tetragonal CsAuCl3 perovskite [I4/mmm], +2.4% uniaxial strain along [001]
functional: DFT (PBEsol)
remark: without LO-TO splitting
highest zone-center phonon frequency: 326 cm⁻¹

Bi2O3 [P42/mcm, No. 132]
functional: r2SCAN meta-GGA
formation energy: -1.15 eV per atom
observed: Bi2O3 (monoclinic, P21/c): formation enthalpy -1.19 eV/atom (298 K)

Mg3SSeTe [P3m1, No. 156]
functional: HSE06 hybrid DFT
computed band gap: 2.32 eV

C [Fd-3m, No. 227], under biaxial strain of -1.5% in the (001) plane
functional: DFT (PBE)
hole mass (harmonic mean over directions): 0.338 m_e
energy relative to the unstrained cell: 9.679 meV/atom
mean in-plane stress, positive in tension: -18.19 GPa
observed: C (diamond, Fd-3m): hole mass 1.1 m_e (single crystal, effective mass from Hall data, natural p-type, Hall measurements)